Simulation summary

| Compound | Symmetry | System | experimental value | Functional | Remark | Result |
|---|---|---|---|---|---|---|
| ZnGe2(NH3)2(CH3)2S4 | I212121 | (100) surface | - | r²SCAN | - | valence band maximum below the vacuum level 5.5 eV |
| NaNi4O8 | C2/m, #12 | - | - | r²SCAN | the magnetic order is undecided | energy gain of the FM state over the most stable alternative spin configuration 4 meV per magnetic atom |
| HgCrO4 | P21/c, #14 | - | density = 6.14 g/cm³ | r²SCAN | - | theoretical density 5.94 g cm⁻³; decomposition energy (negative if stable) 27 meV atom⁻¹; cohesive energy per atom 3.83 eV per atom |
| CaMgCoSnS4 | P3m1, #156 | - | - | r²SCAN | - | highest magnetic moment on any atom 2.34 μB; magnetization 0.00 T; unsigned degree of spin polarisation at E_F 5 %; energy gain of the FM state over the most stable alternative spin configuration -126 meV per magnetic atom |